Calculated properties

HSE06-D3(BJ)//r2SCAN+rVV10 with a CCSD(T) cluster correction gives the etch step (*NH)(*O)2SiF + HF(g) + H2O(g) → (*NH)(*O)SiF2 + *OH + H2O(g) (HF breaking the Si-O back bond, with H2O as the proton's relay; NH in place of one of the site's O neighbours) on α-cristobalite SiO2(101) with 4.9 single silanols per nm² (1.63 nm² cell) (remark: r2SCAN+rVV10 missed its lab check on barriers) an E(TS) − E(adsorbed reactants) of 1.20 eV, a TS energy relative to isolated reactants of 0.13 eV and a reverse barrier from the adsorbed products of 0.54 eV. PBEsol (partly with r2SCAN force constants) + T-matrix and Boltzmann transport predicts that substitutional Sn in diamond cubic silicon (neutral defects at 1e20 cm⁻³) (remark: the same calculation in r2SCAN missed its lab check) has a lattice thermal conductivity κL at 300 K for a boundary mean free path of 20 nm of 12.1 W/(m K), a lattice thermal conductivity κL at 300 K for a boundary mean free path of 100 nm of 22.7 W/(m K) and a lattice thermal conductivity κL at 300 K for a boundary mean free path of 1000 nm of 34.8 W/(m K). HSE06 on r2SCAN geometries predicts that a Ga atom (neighbours O at 1.81, 1.89, 2.01 and 2.15 Å; H at 1.67 Å; nearest metal Zn at 3.11 Å; 1.67 Å from the defect) at an O vacancy holding one H (charge -1; as H on metal; the missing O was bonded to 1 In and 2 Ga; nearest metals Ga at 1.7 Å, Ga at 1.8 Å, In at 2.5 Å, Ga at 3.4 Å and Zn at 3.4 Å) in amorphous InGaZnO4 quenched at 270 K/ps (remark: such values missed their lab check; a learned potential made the glass; metals trap two of the electrons, and in HSE06 such forms are almost never as stable as charge +1; includes a lasting rearrangement of the glass) has a nuclear quadrupole coupling constant C_Q of ⁷¹Ga of -23.2 MHz and a ηQ of 0.17. r2SCAN+rVV10//rev-vdW-DF2 predicts that bond scission in SiF2N(CH3)2* yielding SiFN(CH3)2* + F* on hexagonal MoSi2(10-11) terminated by Si atoms (remark: not checked against measurements) has a reaction energy with each species adsorbed separately of 0.10 eV. optB88-vdW//r2SCAN+rVV10 predicts that methoxo(methyl)bis(methylcyclopentadienyl)hafnium adsorbed on a full inhibitor layer of bis(dimethylamino)dimethylsilane (bound by SiMe2(NMe2)2 + H* → SiC4H12N* + C2H7N; 1.7 per nm²), less one molecule per cell, on amorphous HfO2 with 6.7 OH per 100 Å² of surface (A = 1.19 nm² per cell) (remark: not checked against measurements; one patch of a glass that a learned potential made) has an adsorption energy for molecular (undissociated) adsorption, negative if favorable of -1.71 eV. r²SCAN gives Ta in hcp Ru at the symmetric tilt grain boundary with boundary plane (11-23) and rotation axis [1-100] (1 solute atom per 0.83 nm²) (remark: not checked against measurements; the host has moments that may be an artifact) a ΔE_seg,FS from substitutional bulk Ru, minimum-energy site on either fracture surface, negative if bound of -0.54 eV. r²SCAN predicts that an extra Cu atom in densified amorphous SiO2 (charge state q = 0, arithmetic mean over cells) (remark: not checked against measurements; the glass is a bond-switching model) has an effective migration barrier over 10 Å, measured from the lowest site of 0.99 eV. r2SCAN on r2SCAN+rVV10 geometries gives an O atom (bonded to C, and to Zr of the surface; accepting an H bond from O) of intact adsorbed hexafluoroacetylacetone (enol) on hydroxylated monoclinic ZrO2(-111), with 4.5 bridging OH per nm² (coverage 0.75 per nm²) (remark: at best metastable, as a reacted form is lower; a bond of the surface opens) a net Bader charge of the oxygen atom in the ground state of -1.26 e, a Bader charge of O with the core hole (hole charge included) of -0.74 e and an adsorbate's uptake of Bader electrons in response to core ionisation (overstates the charge transfer) of 0.27.